DFT results

alpha-V₂O₅, sodium incorporated on the vanadium sublattice, 1/8 substitution by PBEsol => total spin magnetic moment of the cell 2 μB, largest atomic spin magnetic moment 0.644 μB
Ge4 Se2 Sn3 Te5 (No. 8), bismuth incorporated on the tin sublattice (site 2 of 3), 1/9 substitution by HSE06 => theoretical HOMO-LUMO energy gap ΔEHL 0.000 eV
AlB2-type ScB2 (P6/mmm), V substituting for Sc, 1 in 8 by optB88-vdW (remark: doubtful: it includes the strain energy of another functional's geometry) => substitution energy 0.4 eV
C2 Mg1, thin film exposing the (110) face, ca. 14 Å thick, outermost carbon exchanged for silicon by r²SCAN => E_vac − E_CBM 3.9 eV
Bi1 Ca2 N1 Zn1 (No. 11) by r²SCAN => a-axis length 6.973 Å, b-axis length 4.069 Å, unit-cell parameter c 8.404 Å, density ρ 5.409 g/cm³, mean nearest-neighbor separation 2.256 Å, lattice parameter β (conventional cell) 108.4 degrees
K1 Nb2 O9 Rb2 Ta1 (No. 156) by SOGGA11-X => theoretical bandgap energy 5.7 eV
Ge1 Pd5 (No. 12) by SOGGA => electronic density of states near the Fermi level (within about 0.4 eV) 0.773 states/eV per atom
As3 Cu1 O8 (No. 12), nickel incorporated on the copper sublattice, 1/4 substitution by PBEsol+SOC (remark: doubtful: the moment doesn't fit the electron count, so bands are partly filled on this k-mesh) => total spin magnetic moment of the cell 2.84 μB, largest atomic spin magnetic moment 1.489 μB, maximum absolute local orbital moment 0.174 μB